Calculated properties

With transition-state theory on HSE06-D3(BJ)//r2SCAN+rVV10, we obtain for the reaction O-[C3H9Si]* + Hf(MeCp)2Me2 → O-Hf(MeCp)2Me* + [C3H9Si]Me (Hf(MeCp)2Me2 = dimethylbis(methylcyclopentadienyl)hafnium) at a full inhibitor layer of (dimethylamino)trimethylsilane (bound by SiMe3(NMe2) + H* → SiC3H9* + C2H7N; 2.8 per nm²) on a-SiO2 with a surface OH coverage of 4.1 per nm² (1.45 nm² cell, gas at 10 Pa) (remark: not checked against measurements; a higher saddle may lie on the way; one patch of a glass that a learned potential made; the slab has a lower form; with estimated vibrations) a log10 of the rate constant from the adsorbed state in s⁻¹ at 250 °C of -19.0.

With a collision-limit estimate on CCSD(T)//PBE0-D3(BJ), we obtain for the gas-phase reaction [Sc(NCO)3]2 → 2 Sc(NCO)3 (remark: not checked against measurements) a common logarithm of an upper bound on the high-pressure-limit rate constant in s⁻¹ at 200 °C of -7.4, a common logarithm of an upper bound on the high-pressure-limit rate constant in s⁻¹ at 300 °C of -2.7 and a common logarithm of an upper bound on the high-pressure-limit rate constant in s⁻¹ at 400 °C of 0.6.